We ran r2SCAN on K₂CdI₄ [P2₁, no. 4] and found that its D_calc is 3.76 g/cm³, its energy relative to competing phases is -4 meV/atom and its cohesive energy per atom is 2.41 eV/atom. When Na₂CuSbS₄ [I4̄2m, no. 121] is calculated with r2SCAN, the D_calc is 3.54 g/cm³, the energy relative to competing phases is 114 meV/atom and the cohesive energy per atom is 3.18 eV/atom. We ran r2SCAN on LiPbO(OH) [Pmn21] and found that its D_calc is 6.65 g/cm³, its energy relative to competing phases is 9 meV/atom and its cohesive energy per atom is 3.94 eV/atom. We ran r2SCAN on Ca₅Ag₂Cd [I4/mcm, no. 140] and found that its D_calc is 3.61 g/cm³, its energy relative to competing phases is -7 meV/atom, its cohesive energy per atom is 2.44 eV/atom and its total density of states (TDOS) at E_F is 0.67 per eV per atom. We ran r2SCAN+rVV10 on NaLi₂NbSe₄ [C2, no. 5] and found that its D_calc is 4.27 g/cm³, its energy relative to competing phases is 26 meV/atom and its cohesive energy per atom is 3.90 eV/atom. When η-Hf₃N₂ [R3̄m, no. 166] is calculated with r2SCAN, the D_calc is 13.50 g/cm³, the energy relative to competing phases is -28 meV/atom, the cohesive energy per atom is 7.34 eV/atom and the total density of states (TDOS) at E_F is 0.25 per eV per atom. When C15 YIr2 [Fd-3m] is calculated with PBEsol, the D_calc is 14.95 g/cm³ and the total density of states (TDOS) at E_F is 0.55 per eV per atom. We ran r2SCAN+rVV10 on CsPbBiS₃ [P2₁/m, no. 11] and found that its D_calc is 6.15 g/cm³, its energy relative to competing phases is 2 meV/atom and its cohesive energy per atom is 3.46 eV/atom. We ran r2SCAN on Ta₆NbAl [Pmm2, no. 25] and found that its D_calc is 14.02 g/cm³, its energy relative to competing phases is 22 meV/atom, its cohesive energy per atom is 7.33 eV/atom and its total density of states (TDOS) at E_F is 0.73 per eV per atom. We ran r2SCAN on BaPb2O3 [R-3m] and found that its D_calc is 6.94 g/cm³, its energy relative to competing phases is 181 meV/atom and its cohesive energy per atom is 4.33 eV/atom. We ran r2SCAN on Ta₃Mo₂Rh₃Si₄ [Pm, no. 6] and found that its D_calc is 10.95 g/cm³, its energy relative to competing phases is 88 meV/atom, its cohesive energy per atom is 6.52 eV/atom and its total density of states (TDOS) at E_F is 0.37 per eV per atom. When Mg₂TaN₃ [Cc, no. 9] is calculated with r2SCAN, the D_calc is 7.23 g/cm³ and the cohesive energy per atom is 5.60 eV/atom.